DFT results

compound; symmetry; system; method; remark; result
Sn2TaNbO7; Cm; +3% uniaxial strain along [001], other dimensions held; DFT (PBEsol); without LO-TO splitting; top zone-centre optical mode 810 cm⁻¹
MgY2F8; C2/m; +3% uniaxial strain along [010]; MGGAC; -; theoretical minimum direct energy gap 8.479 eV
Nb3C2; P4/mbm; -; DFT (r2SCAN); -; average volume per atom 12.1 Å³ per atom
Al2PAs; P-4m2; -; PET-MAD-S 1.6+D3(BJ) (machine-learned potential); -; average volume per atom 21.4 Å³ per atom